Calculated properties

1. Mg2ZnO3 (P-3m1), neutral O vacancy (next to 6 Mg), 24-atom cell: HSE06@PBE calculated max. energy gap near EF 2.081 eV, calculated energy of the lowest unoccupied state relative to the highest occupied state 1.944 eV
2. AlGa5N6 (P31m), C substitutional on N (site 1 of 3), 5.56% C: LDA (remark: doubtful: the moment doesn't fit the electron count, so bands are partly filled on this k-mesh) calculated max. energy gap near EF 1.907 eV, calculated energy of the lowest unoccupied state relative to the highest occupied state 0.000 eV
3. ordered Li3OCl0.5Br0.5 (P4/mmm), Ni substitutional on Li (site 2 of 3), 1 in 18: PBEsol+U (remark: doubtful) calculated max. energy gap near EF 1.997 eV
4. ordered ZnS0.2Te0.8 (R3m): HSE06 calculated max. energy gap near EF 1.457 eV, calculated energy of the lowest unoccupied state relative to the highest occupied state 1.457 eV